Calculated properties

Calculations on Cu₃O₂ (R-3m) with DFT (r2SCAN) yield a highest magnetic moment on any atom of 0.25 Bohr magnetons, a μ_0M of 0.18 T, an unsigned degree of spin polarisation at E_F of 16 % and a ferromagnetic stabilization energy relative to the lowest competing magnetic order of 13 meV per magnetic atom. Calculations on Mn₅O₈ (C2/m) with hybrid DFT (HSE06) yield a computed bandgap energy of 2.66 eV. Calculations on SnCa₃Te₄ (R-3m) with DFT (r2SCAN) yield a formation energy of -1.49 eV per atom. Calculations on ordered Ba₀.₂Sr₀.₈O (R-3m) with hybrid DFT (HSE06) yield a computed lowest direct bandgap of 4.27 eV, a computed SOC-corrected band gap of 4.22 eV, a mass density of 5.28 g/cm^3 and an energy above the convex hull of competing phases of 15 meV per atom. Calculations on urusovite CuAlO₅As with DFT (r2SCAN) yield a highest magnetic moment on any atom of 0.70 Bohr magnetons, a μ_0M of 0.00 T and a ferromagnetic stabilization energy relative to the lowest competing magnetic order of -21 meV per magnetic atom. With the RPA on a reaction (on r²SCAN's orbitals, with some energies from r²SCAN), we obtain for Al₄Mg₈Ba (I4/mmm) (reaction: uptake_O2) (remark: from its rivals) a RPA energy released on O₂ uptake of 12.27 eV per molecule. Calculations on Al₈In₃TmP₁₂ (P1) with DFT (r2SCAN) (remark: 4f moments left out) yield a net spin moment of 0.00 μB per atom. With DFT (r2SCAN), we obtain for NiSi₂P₃ (Imm2) a computed bandgap energy of 0.00 eV. With hybrid DFT (HSE06), we obtain for Ga₃CuAs₂Se₂ (P-4m2) a computed bandgap energy of 1.04 eV. Calculations on Pd₄Ca₃P₄ (Immm) with DFT (r2SCAN) yield a volume of 17.4 Å³/atom. With r²SCAN, harmonic, we obtain for Hf₂RbN₃ (I4/mmm) a lowest Γ-point optical phonon frequency (r2SCAN, negative if imaginary) of 120 cm⁻¹, a r2SCAN maximum zone-center phonon frequency without the nonanalytic correction of 795 cm⁻¹, a min. cell-doubling phonon freq. (r2SCAN, imaginary as negative) of 66 cm⁻¹, a wavenumber of the largest imaginary mode at the r²SCAN level (written as negative, 0 if absent) of 0 cm⁻¹, a max. phonon freq. (r2SCAN) of 934 cm⁻¹ and an avg. phonon freq. (DFT, r2SCAN) of 319 cm⁻¹. Calculations on TiZnF₆ (R-3) with DFT (r2SCAN) yield a volume of 12.9 Å³/atom.